formula; space group; system; theory; remark; result
Cu2AuIn; P4/mmm; -; PBEsol; -; "elastic stiffness constant C13 125.8 GPa; elastic stiffness constant C33 147.8 GPa; elastic stiffness constant C44 60.29 GPa; Poisson's ratio (Hill) 0.375; longitudinal wave velocity of the polycrystalline aggregate 3.941 km/s; aggregate shear-wave velocity V_S 1.762 km/s"
Mn7Ru; I4/mmm; -; PBEsol; -; "lattice parameter along the a axis 3.564 Å; c-axis length 13.97 Å; ρ 9.086 g/cm^3; mean nearest-neighbor separation 2.454 Å"
SrCaFeH6; F-43m; -; PBEsol; -; bulk modulus K 59 GPa
Zn2PbS3; P-3m1; -; r2SCAN; -; directionally averaged hole effective mass (harmonic mean) 0.410 mₑ
MgCl2; -; isolated sheet, ε_biax = -0.5% in plane; PET-MAD-S 1.6 (machine-learned potential); -; lowest q = 0 optical phonon frequency ν_opt (minus sign if imaginary) 154.8 1/cm
L21-TiNi2Al; -; (001) plane strained biaxially by +0.8%; LDA; -; average volume per atom 12.1 Å^3/atom
MgCd2Zn3Te6; Pmm2; -; DD-r²SCANH; -; computed band gap 2.33 eV
TiCuB; P-3m1; -; AM05; doubtful: it includes the strain energy of another functional's geometry; heat of formation -0.45 eV/atom
Pb7Bi2; P-31m; (0001) plane strained biaxially by -2.4%; PET-OMAD-S (machine-learned potential); -; "strain energy 7.214 meV/atom; mean in-plane stress σ_∥ (positive = tensile) -1.704 GPa"
LaHf; Pm-3m; -; HSEsol; -; "elastic stiffness constant C11 43.92 GPa; elastic stiffness constant C12 66.41 GPa; elastic stiffness constant C44 46.75 GPa"
PdNb2Te6; C2/m; -; r²SCAN+rVV10; -; "lattice parameter along the a axis 13.74 Å; b 3.575 Å; c-axis length 11.26 Å; ρ 7.149 g/cm^3; mean nearest-neighbor separation 2.718 Å; β angle of the conventional unit cell 117.3 deg"
ZrRuCoGe; P-43m; -; r2SCAN; -; average volume per atom 14.6 Å^3/atom